orthorhombic IrPdGe2 (Pmn21), (100) surface plane, 5.4 Å film | r2SCAN | γ_surf: 1.56 J m-2
CaAl2Si2-type BaMg2As2 (P-3m1), (11-20) surface plane, 11.2 Å film | LDA (remark: doubtful: it includes the strain energy of another functional's geometry) | γ_surf: 0.89 J m-2
Mn3Sn2 (R-3m), (10-11) surface, 4.5 Å film | PBEsol (remark: not the ground state; doubtful: the cells may be in different spin or electronic states, so their differences needn't come from the stated change) | γ_surf: 1.25 J m-2
AgCu6 (Immm), (110) surface, 4.2 Å film | HSE06 (remark: doubtful: it includes the strain energy of another functional's geometry) | γ_surf: 1.15 J m-2
tetragonal Ta2Pt (I4/mcm), (100) surface plane, 12.7 Å film | EAM (force field) | γ_surf: 1.97 J m-2
orthorhombic BaMgAuGa2 (Imm2), (010) surface plane, 11.4 Å film | PBEsol | γ_surf: 0.85 J m-2
tetragonal WRhPtNi (I-4m2), (100) surface plane, 3.8 Å film | rev-vdW-DF2 (remark: doubtful: it includes the strain energy of another functional's geometry) | γ_surf: 2.83 J m-2
Nb2V2C3 (C2/m), (001) surface, 5.0 Å film | r²SCAN+SOC (remark: doubtful: it includes the strain energy of another functional's geometry) | γ_surf: 2.39 J m-2
β-Na2ThF6, (10-10) surface plane, 15.6 Å film | PET-MAD-S 1.6+D3(BJ) (machine-learned potential) | γ_surf: 0.50 J m-2
Pb2CdSSe2 (I4mm), (110) surface, 11.9 Å film | PET-OMat-S (machine-learned potential) | γ_surf: 0.10 J m-2
rhombohedral KBiTe2 (R-3m), (10-10) surface plane, 3.9 Å film | PBEsol | γ_surf: 0.39 J m-2
La4AuBr5 (C2/m), (010) surface, 8.1 Å film | HSEsol (remark: doubtful: it includes the strain energy of another functional's geometry) | γ_surf: 0.57 J m-2
Y2PtIn (P4/mmm), (110) surface, 5.0 Å film | PET-OMat-S (machine-learned potential) | γ_surf: 0.84 J m-2
rhombohedral RbLi2InCl6 (R-3), (11-20) surface plane, 6.4 Å film | HSE06 | γ_surf: 0.14 J m-2
orthorhombic barium metaniobate (BaNb2O6) (Pbam), (100) surface plane, 6.1 Å film | MACE-MPA-0+D3(BJ) (machine-learned potential) | γ_surf: 0.94 J m-2
Sc3AgIn2 (P-3m1), (10-10) surface, 12.8 Å film | HSE06 (remark: doubtful: it includes the strain energy of another functional's geometry) | γ_surf: 1.21 J m-2